DFT results

RPBE//rev-vdW-DF2 predicts that the reaction CH3CH2CH2CH3* → CH3CH2CH2CH2* + H* on Mo(110) (remark: not checked against measurements) has a reaction energy (each species adsorbed separately) of -0.42 eV.
r²SCAN+rVV10//rev-vdW-DF2 predicts that the H-transfer step from adsorbed CH<sub>3</sub>C(CH<sub>2</sub>)C(CH<sub>3</sub>)CH<sub>2</sub>O to the Ru(10-15) surface, CH<sub>3</sub>C(CH<sub>2</sub>)C(CH<sub>3</sub>)CH<sub>2</sub>O* → CH<sub>3</sub>C(CH<sub>2</sub>)C(CH<sub>3</sub>)CHO* + H* (remark: not checked against measurements) has a reaction energy (each species adsorbed separately) of -0.88 eV.